DFT results

* OH-terminated SiO₂(101) (α-cristobalite, single silanols, 4.9 OH nm⁻²), etch step (*O)2ZrF2 + H2O(g) → (*O)ZrF2(OH)···*OH (H2O adding across the Zr-O back bond; once the site has reacted with 1 HF; Zr in place of the reacting Si atom; the site also has a dative bond to *OH), 1.63 nm² cell: rev-vdW-DF2//r2SCAN+rVV10 (remark: r2SCAN+rVV10 missed its lab check on barriers) ΔE‡ relative to the adsorbed reactants 0.75 eV, ΔE‡ measured from the separated reactants -0.11 eV, backward activation energy E_a,b 0.02 eV
* glassy InGaZnO₄, O atom (neighbours In at 2.06 Å (which has 4 O), Zn at 2.16 Å (5 O), In at 2.21 Å (6 O), In at 2.24 Å (6 O)), defect-free, quenched sample 8, 1 eV broadening, energy scale calibrated to ZnO's measured peak: LAK with a full core hole on r2SCAN geometries (remark: such values missed their lab check; a learned potential made the glass) leading-edge position of the O K-edge XAS at σ_abs = 0.25 Mb 531.26 eV, absorption-weighted mean photon energy ⟨E⟩ at the O K edge from 528 to 548 eV 538.29 eV, E_peak (O K-edge XAS, peak 1 of 2) 533.4 eV, position of the 2nd of 2 oxygen K-edge absorption peaks 537.8 eV